Simulation summary

HSE06 ΔSCF on r2SCAN geometries predicts that an O atom (neighbours Zn at 1.99 Å (which has 4 O), In at 2.09 Å (6 O), In at 2.18 Å (5 O), In at 2.41 Å (6 O); 2.6 Å from the defect) at interstitial H (charge -1; as H on metal; nearest metals In at 1.9 Å, In at 2.0 Å, In at 2.9 Å, In at 3.1 Å and In at 3.3 Å) in non-crystalline In-Zn oxide of metal composition In:Zn = 5:1 (remark: not checked against measurements; a learned potential made the glass; usually not the lowest form at this charge; includes a lasting rearrangement of the glass; without the cell's charged background, about 0.2 eV higher per unit of positive charge) has a core-level O 1s binding-energy shift (relative to its element's mean in the defect-free film) of -0.29 eV.
HSE06 ΔSCF on r2SCAN+rVV10 geometries gives a surface O atom (bonded to H and 3 La; 0.3 Å below the adsorbate-free surface's top heavy atom; one of 2 alike) beside reacted SiCl4 (split into Cl3Si (on O) and Cl (on La)) on hydroxylated (0001) surface of hexagonal La2O3 with 10.0 OH groups per nm² (adsorbate coverage of 0.83 per nm²) (remark: its lab check passed, but had no case like this; one of several forms of this termination; the surface is metastable, as it has a lower form; the substrate's O line converged slowly; other products may be lower; a little less sure, as it converged slowly) a core-level O 1s binding-energy shift (relative to the substrate's own line) of 2.12 eV.